DFT results

CsCaAs (P4/nmm) by r2SCAN+rVV10 -> electron density of states mass 0.59 m_e, effective density of conduction states at 300 K 1.2e+19 per cm³, distance to the next conduction band 0.13 eV, hole mass 2.0 m_e, hole density of states mass 6.8 m_e, effective density of valence states at 300 K 4.5e+20 per cm³
CuScOTe (P4/nmm) by r²SCAN -> mean Bader charge (Cu) 0.23 e, mean Bader charge (Sc) 1.99 e, mean Bader charge (O) -1.37 e, mean Bader charge (Te) -0.84 e